We ran r²SCAN on diffusion of Sc along the (11-21)[1-100] symmetric tilt GB in hcp Ru (remark: this method missed its lab check) and found that its migration energy of the Sc–vacancy pair on Ru sites along [1-100] is 1.89 eV and its migration energy of the Sc–vacancy pair on Ru sites along [11-2-6] is 1.89 eV.